{"compound": "Co2O(PO4)", "space_group": "P1", "method": "r2SCAN+U", "total magnetic moment per atom [Bohr magnetons per atom]": 0.00}
{"compound": "AsTiZr", "space_group": "P-62m, No. 189", "method": "DFT-PBEsol", "total magnetic moment per atom [Bohr magnetons per atom]": 0.00}
{"compound": "CaH(NH2)", "space_group": "P212121", "method": "DFT (r2SCAN)", "total magnetic moment per atom [Bohr magnetons per atom]": 0.00}
{"compound": "BC2U2", "space_group": "I4/mmm, No. 139", "method": "DFT (r2SCAN)", "total magnetic moment per atom [Bohr magnetons per atom]": 0.00}
{"compound": "NPaTh3", "space_group": "Pm-3m, No. 221", "method": "DFT (r2SCAN)", "total magnetic moment per atom [Bohr magnetons per atom]": 0.00}
{"compound": "Fe3PTa2", "space_group": "P63/mmc, No. 194", "method": "DFT (r2SCAN)", "total magnetic moment per atom [Bohr magnetons per atom]": 0.00}
{"compound": "Cl2CsI2Lu", "space_group": "P2/c, No. 13", "method": "r2SCAN+rVV10", "total magnetic moment per atom [Bohr magnetons per atom]": 0.00}
{"compound": "Na4EuTe3", "space_group": "I4/mcm", "method": "DFT-PBE", "total magnetic moment per atom [Bohr magnetons per atom]": 0.86}
{"compound": "CsFeF4", "space_group": "I41/a", "method": "DFT (r2SCAN)", "total magnetic moment per atom [Bohr magnetons per atom]": 0.00}
{"compound": "Fe3MgO8V2", "space_group": "C2/m, No. 12", "method": "DFT (r2SCAN)", "remark": "the magnetic order is undecided", "total magnetic moment per atom [Bohr magnetons per atom]": 0.05}
{"compound": "F2OTh", "space_group": "Pnma, No. 62", "method": "r2SCANh", "total magnetic moment per atom [Bohr magnetons per atom]": 0.00}
{"compound": "Pt2GeSi", "space_group": "Pmn21", "method": "DFT (r2SCAN)", "total magnetic moment per atom [Bohr magnetons per atom]": 0.00}
{"compound": "Co6Fe2H", "space_group": "I4/mmm, No. 139", "method": "DFT (r2SCAN)", "total magnetic moment per atom [Bohr magnetons per atom]": 1.87}
{"compound": "MgRh2Tl", "space_group": "P4/mmm, No. 123", "method": "DFT (r2SCAN)", "total magnetic moment per atom [Bohr magnetons per atom]": 0.00}
{"compound": "MnNa2O6Re", "space_group": "P-1, No. 2", "method": "DFT (r2SCAN)", "total magnetic moment per atom [Bohr magnetons per atom]": 0.00}
{"compound": "B2O8TaW", "space_group": "I-4m2, No. 119", "method": "DFT (r2SCAN)", "total magnetic moment per atom [Bohr magnetons per atom]": 0.00}
{"compound": "Ni9As", "space_group": "P-1", "method": "DFT-PBE", "total magnetic moment per atom [Bohr magnetons per atom]": 0.36}
{"compound": "Cs2AuSn", "space_group": "P-42m", "method": "DFT (r2SCAN)", "total magnetic moment per atom [Bohr magnetons per atom]": 0.00}
{"compound": "K2O4RbV", "space_group": "Cc, No. 9", "method": "DFT (r2SCAN)", "total magnetic moment per atom [Bohr magnetons per atom]": 0.00}
{"compound": "CdHg2Se4Tl2", "space_group": "C2/m, No. 12", "method": "r2SCAN+rVV10", "total magnetic moment per atom [Bohr magnetons per atom]": 0.00}
{"compound": "N6Sr", "space_group": "Fddd, No. 70", "method": "r2SCAN+rVV10", "total magnetic moment per atom [Bohr magnetons per atom]": 0.00}
{"compound": "CsCl-type RuV", "method": "DFT-PBE", "total magnetic moment per atom [Bohr magnetons per atom]": 0.30}
{"compound": "Ba2Ca5LaRu", "space_group": "Cmcm, No. 63", "method": "DFT (r2SCAN)", "total magnetic moment per atom [Bohr magnetons per atom]": 0.00}
{"compound": "Fe2PbSe4", "space_group": "I422, No. 97", "method": "r2SCAN+rVV10", "total magnetic moment per atom [Bohr magnetons per atom]": 0.00}